rhombohedral NaHoSe2 (R-3m), p-type conduction / r2SCAN + spin-orbit coupling / peak thermoelectric power factor per relaxation time at room temperature: 6.3 ×10¹⁰ W/(m K² s) / peak thermoelectric power factor per relaxation time at 600 K: 18 ×10¹⁰ W/(m K² s) / peak thermoelectric power factor per relaxation time at 900 K: 32 ×10¹⁰ W/(m K² s)
trigonal Ac2O2Se (P-3m1), at 600 K / DFT-r2SCAN / cubic force at classical thermal amplitudes (% of harmonic): 20 / percentage contribution of four-phonon processes to the scattering of heat-carrying phonons: 10 / tunnelling contribution as a percentage of thermal conductivity: 3